HSE06 + spin-orbit coupling run on Sr₂Sn (#62), negative charge carriers (e⁻) finished: Seebeck coefficient (1e+18 cm⁻³ doping, 600 K) = -469 uV/K, Seebeck coefficient (1e+19 cm⁻³ doping, 600 K) = -291 uV/K, Seebeck coefficient (1e+20 cm⁻³ doping, 600 K) = -159 uV/K, Seebeck coefficient (1e+21 cm⁻³ doping, 600 K) = -71 uV/K
r²SCAN run on Cd₃BeO₄ (#31) finished: largest thickness-shear coupling k² = 17.0 %, maximum effective transverse piezoelectric coefficient e31,f = 1.36 C/m2, max. energy harvesting FoM = 17.8 GPa
r²SCAN + spin-orbit coupling run on Hf₂TiNi₂Pd₂As₄ (#6), hole transport (remark: The undoped crystal's own electrons and holes change the coefficient by 10 μV/K or more up to 10²⁰ per cm³ at 300 K, up to 10²¹ at 600 K and up to 10²¹ at 900 K, and the second set's often at heavier doping and lower temperature too. Those values, of which some even have their sign reversed, hang on the overlap, and on giving electrons and holes the same relaxation time. r2SCAN can close a real gap. HSE06 gives these bands no gap) finished: maximum PF/τ at 300 K = 5.4 ×10¹⁰ W/(m K² s), maximum PF/τ at 600 K = 5.5 ×10¹⁰ W/(m K² s), maximum PF/τ at 900 K = 3.1 ×10¹⁰ W/(m K² s)
r²SCAN+rVV10 and r²SCAN run on AgInGeS₄ (#82) finished: strongest IR peak position = 308 1/cm, maximum IR mode intensity = 672 km/mol, total infrared absorption intensity = 1881 km/mol, highest polar LO phonon frequency = 411 1/cm
r²SCAN run on Ba5Sc6O14 (Cmc21) finished: centre wavenumber of the strongest Raman band = 608 1/cm, percent of the area under the Raman spectrum due to the strongest band = 9, Raman efficiency (strongest line) = 42 ×10⁻⁹ per cm per sr, spectrally integrated Raman efficiency (all bands) = 450 ×10⁻⁹ per cm per sr, average electronic permittivity εel = 3.43
r²SCAN + spin-orbit coupling run on Y2ZrO5 (Pnma), holes finished: highest power factor normalised by the relaxation time at 300 K with a Seebeck coefficient of magnitude no less than 100 microvolts per K = 9.2 ×10¹⁰ W/(m K² s)
r²SCAN+U and HSE06 run on Sr₂V₃O₉ (#9) (remark: signs depend on the cell's orientation) finished: piezoelectric polarisation per unit strain, e11 = -0.11 C/m2, piezoelectric polarisation per unit strain, e12 = -0.08 C/m2, piezoelectric polarisation per unit strain, e13 = -0.26 C/m2, piezoelectric polarisation per unit strain, e15 = -0.24 C/m2, piezoelectric polarisation per unit strain, e24 = -0.01 C/m2, piezoelectric polarisation per unit strain, e26 = 0.02 C/m2
r²SCAN+rVV10 and r²SCAN run on BaAu2SiSe3S (P1) finished: maximum longitudinal piezoelectric stress coefficient = 0.29 C/m2, absolute hydrostatic piezoelectric constant dh = 4.8 pC/N, highest longitudinal piezoelectric coefficient g = 112 mV m/N, largest electromechanical coupling k_t² = 1.2 %, maximum effective transverse piezoelectric coefficient e31,f = 0.40 C/m2, max. energy harvesting FoM = 1.2 GPa
r²SCAN+U run on Ni2Co(PO4)2 (P21), at 600 K finished: cubic-to-harmonic force ratio in percent at classical thermal displacements = 19, percentage contribution of four-phonon processes to the scattering of heat-carrying phonons = 9, off-diagonal contribution to lattice thermal conductivity in percent = 18
r²SCAN+rVV10 run on Mo2Se3S (P3m1) finished: rms displacement of Mo along c at 298 K = 0.077 Å, √⟨u_⊥c²⟩ of Mo at 298 K = 0.061 Å, rms displacement of Se along c at 298 K = 0.080 Å, √⟨u_⊥c²⟩ of Se at 298 K = 0.072 Å, rms displacement of S along c at 298 K = 0.081 Å, √⟨u_⊥c²⟩ of S at 298 K = 0.075 Å
r²SCAN + spin-orbit coupling run on BaCl₂·H₂O (#62), hole transport finished: Seebeck coefficient (1e+18 cm⁻³ doping, 600 K) = 722 uV/K, Seebeck coefficient (1e+19 cm⁻³ doping, 600 K) = 524 uV/K, Seebeck coefficient (1e+20 cm⁻³ doping, 600 K) = 329 uV/K, Seebeck coefficient (1e+21 cm⁻³ doping, 600 K) = 155 uV/K
r²SCAN+U run on Na₂MnCl₄ (#55) finished: one-dimensional rms displacement of Na atoms at 298 K = 0.168 Å, one-dimensional rms displacement of Mn atoms at 298 K = 0.128 Å, one-dimensional rms displacement of Cl atoms at 298 K = 0.134 Å
r²SCAN run on WO₃ (#14) finished: pressure dependence ∂νi/∂P of the highest-frequency vibration = -0.7 cm-1/GPa, Grüneisen parameter γi of the highest-wavenumber mode = -0.03, smallest Gruneisen parameter of phonon modes at 50 cm-1 and above = -2.2, modulus of volume elasticity = 40 GPa
r²SCAN run on BaGe2O5 (Cmce), at 300 K finished: wavenumber below which modes carry 50% of the heat in a polycrystal with 100 nm grains = 77 1/cm, wavenumber below which modes carry 90% of the heat in a polycrystal with 100 nm grains = 312 1/cm
r²SCAN + spin-orbit coupling run on RbScO₂ (#166), negative charge carriers (e⁻) finished: Seebeck coefficient (1e+18 cm⁻³ doping, 900 K) = -686 uV/K, Seebeck coefficient (1e+19 cm⁻³ doping, 900 K) = -488 uV/K, Seebeck coefficient (1e+20 cm⁻³ doping, 900 K) = -292 uV/K, Seebeck coefficient (1e+21 cm⁻³ doping, 900 K) = -120 uV/K
r²SCAN run on NaErSe₂ (#166) finished: rms displacement of Na along c at 298 K = 0.130 Å, √⟨u_⊥c²⟩ of Na at 298 K = 0.142 Å, rms displacement of Er along c at 298 K = 0.103 Å, √⟨u_⊥c²⟩ of Er at 298 K = 0.085 Å, rms displacement of Se along c at 298 K = 0.095 Å, √⟨u_⊥c²⟩ of Se at 298 K = 0.090 Å